DFT results

1. AsLa2Te(110) slab in P4/mmm, No. 123, 15.6 Å thin film: r²SCAN+SOC surface energy 0.5 J/m2
2. PdNiGeSi in Pmn21, (100) surface, 6.7 Å film: PBEsol surface energy 1.6 J/m2
3. Zr2NiS4 in Cm, (010) surface, 9.1 Å film: LDA+U (remark: doubtful: it includes the strain energy of another functional's geometry) surface energy 1.1 J/m2
4. Ge2Sc2Te5(010) slab in Cm, No. 8, 5.8 Å thin film: PET-MAD-S 1.6 (machine-learned potential) surface energy 0.2 J/m2
5. AgAlCd2O4(100) slab in I-42m, No. 121, 12.6 Å thin film: r²SCAN+rVV10 surface energy 1.5 J/m2
6. Au8Pd(110) slab in I4/mmm, No. 139, 6.1 Å thin film: WC (remark: doubtful: it includes the strain energy of another functional's geometry) surface energy 1.5 J/m2
7. ordered Ga0.25Al0.75As0.5Sb0.5(11-20) slab in P3m1, No. 156, 10.4 Å thin film: LAK (remark: doubtful: it includes the strain energy of another functional's geometry) surface energy 0.6 J/m2
8. AuBiCuSn(11-20) slab in P3m1, No. 156, 4.4 Å thin film: LDA (remark: doubtful: it includes the strain energy of another functional's geometry) surface energy 0.7 J/m2
9. K2LiGaAs2 in Cmce, (110) surface, 9.6 Å film: r²SCAN+rVV10+SOC surface energy 0.5 J/m2
10. MnTaTi(110) slab in I4mm, No. 107, 10.7 Å thin film: r2SCAN surface energy 2.5 J/m2
11. MoNb2V(110) slab in F-43m, No. 216, 6.7 Å thin film: HSE06 (remark: doubtful: it includes the strain energy of another functional's geometry) surface energy 2.6 J/m2
12. Al2LaPdPt(100) slab in P4/nmm, No. 129, 8.7 Å thin film: TM (remark: doubtful: it includes the strain energy of another functional's geometry) surface energy 1.5 J/m2
13. Rb2AgBiCl6 in I4/m, (100) surface, 11.0 Å film: r²SCAN+D3(BJ)-ATM surface energy 0.3 J/m2
14. BiLa2S(10-10) slab in R-3m, No. 166, 7.6 Å thin film: r²SCAN+SOC (remark: doubtful: it includes the strain energy of another functional's geometry) surface energy 1.0 J/m2
15. NbCo2B2 in Cmc21, (010) surface, 19.0 Å film: PBEsol surface energy 3.5 J/m2
16. anti-CdI2-type CTa2(11-20) slab, 7.7 Å thin film: PBEsol surface energy 3.8 J/m2
17. In3La5(101) slab in I4/mcm, No. 140, 5.5 Å thin film: HISS (remark: doubtful: it includes the strain energy of another functional's geometry) surface energy 0.8 J/m2
18. CuMg3Si2Y3(10-10) slab in P-62m, No. 189, 12.4 Å thin film: PBEsol surface energy 1.4 J/m2
19. C2Nb5(110) slab in C2/c, No. 15, 10.0 Å thin film: PBEsol surface energy 3.0 J/m2
20. alpha-yttrium fluorosulfide(100) slab in P4/nmm, No. 129, 14.9 Å thin film: SG4 (remark: doubtful: it includes the strain energy of another functional's geometry) surface energy 0.8 J/m2
21. Cu4Pd(010) slab in C2/m, No. 12, 7.3 Å thin film: LDA (remark: doubtful: it includes the strain energy of another functional's geometry) surface energy 2.0 J/m2
22. Hf2IrPd(001) slab in C2/m, No. 12, 19.9 Å thin film: r2SCAN surface energy 2.0 J/m2
23. Nb2Ni7(001) slab in C2/m, No. 12, 5.9 Å thin film: r²SCAN+rVV10 surface energy 3.0 J/m2
24. GaMg(11-20) slab in P-6m2, No. 187, 7.9 Å thin film: PET-OMAD-S (machine-learned potential) surface energy 0.6 J/m2